With HSE, we obtain for pyrite-type MgTe2 a calculated bandgap energy of 1.82 eV.
With r2SCAN+rVV10, we obtain for tetragonal BiLiOS (P4/nmm, tetragonal) a magnetization M of 0.00 μB per atom.
With r²SCAN, we obtain for rhombohedral C2MoPZr2 (R3m, rhombohedral) a calculated bandgap energy of 0.00 eV.
Calculations on tetragonal AgGa4 (P4/mmm, tetragonal) with r2SCAN+rVV10 yield a magnetization M of 0.00 μB per atom.
With r²SCAN, we obtain for hexagonal BaInSn4 (P6/mmm, hexagonal) a photon-energy span of the hyperbolic band of 0.00 eV, a chroma √(a*² + b*²) of 0.00, a L* of 87, an a* (CIE 1976 L*a*b*) of 0.00, a CIELAB b* of 0.00 and a minimum principal-axis plasma energy ħω_p,min of 3.87 eV.
Calculations on tetragonal AgGe2Tm2 (P4/mbm, tetragonal) with a learned potential, at 300 K with vibrations, on a structure that the potential relaxed and DFT didn't yield a V(300 K) from an ML potential including phonons of 20.75 Å³ per atom.
Calculations on La3AlO (Pm-3m) with r2SCAN+rVV10 yield a density of 6.04 g/cm3, a signed distance to the hull of all other phases (positive above) of -34 meV atom⁻¹, an energy of cohesion of 5.34 eV per atom and a Fermi-level density of states of 0.48 per eV per atom.
Calculations on monoclinic NSr (C2/m, monoclinic) with rev-vdW-DF2 yield a ΔE_f of -0.68 eV per atom.
Experimentally, OPb (phase not stated) has a static permittivity of 25.9 (298 K). With r2SCAN+rVV10, we obtain for monoclinic OPb (P2_1/m, monoclinic) a static ε_r of 34.2.
With r2SCAN+rVV10, we obtain for Pb2SnTeSe2 (P-3m1) (remark: without LO-TO splitting) a highest-frequency Γ mode without LO–TO splitting of 144 cm-1.
With HSE, we obtain for Rb2WO4 (Fddd) a calculated bandgap energy of 6.02 eV.
With r2SCAN+D4, we obtain for monoclinic CuHS (P2_1, monoclinic) a magnetization M of 0.00 μB per atom.
With r2SCAN+rVV10, we obtain for BaTl6Bi (Fm-3m) a density of 10.53 g/cm3, a signed distance to the hull of all other phases (positive above) of 150 meV atom⁻¹, an energy of cohesion of 2.50 eV per atom and a Fermi-level density of states of 0.55 per eV per atom.
With HSE, we obtain for orthorhombic AsClHg2 (Pmma, orthorhombic) a calculated direct band gap of 1.03 eV.
With r²SCAN, we obtain for cubic MgRh4Y (F-43m, cubic) a density of 8.68 g/cm3, a signed distance to the hull of all other phases (positive above) of 4 meV atom⁻¹, an energy of cohesion of 5.14 eV per atom and a Fermi-level density of states of 0.69 per eV per atom.
With r2SCAN+rVV10, averaged at 300 K, we obtain for tetragonal AuLi3S2 (P4_2/mcm, tetragonal) an average hole effective mass of 0.51 m_0.
With r2SCAN+rVV10, we obtain for orthorhombic F5GaMg (C222_1, orthorhombic) a ΔE_f of -3.33 eV per atom.
With r²SCAN, we obtain for tetragonal Bi2SnSr (P4/mmm, tetragonal) a magnetization M of 0.00 μB per atom.
With r²SCAN, we obtain for cubic Li3Sb (remark: without LO-TO splitting) a highest-frequency Γ mode without LO–TO splitting of 337 cm-1.
Experimentally, P3N3Cl6 (Pnma) has a density of 1.98 g/cm³ (cyclic trimer). With r2SCAN+D4, we obtain for P3N3Cl6 (R32) a density of 1.78 g/cm3 and a signed distance to the hull of all other phases (positive above) of 42 meV atom⁻¹.
Calculations on monoclinic CaLi4Sn4Te7 (P2_1/m, monoclinic) with r2SCAN+rVV10 yield a minimum optical phonon frequency at q = 0 of 22 cm-1 and a highest zone-centre phonon wavenumber with the longitudinal-optical (LO) correction of 384 cm-1.
Calculations on monoclinic O5SZr (C2/c, monoclinic) (element: O) with r2SCAN, with a core hole yield a mean O 1s BE (with core hole) of 530.11 eV and a maximum O 1s BE difference between sites of 3.41 eV.
Calculations on monoclinic CNa2S3 (C2/c, monoclinic) with r2SCAN+rVV10 yield a magnetization M of 0.00 μB per atom.
Calculations on trigonal CeLi2N2 (P-3m1, trigonal) with r²SCAN yield a shear modulus of 67.9 GPa and an E-modulus of 171 GPa.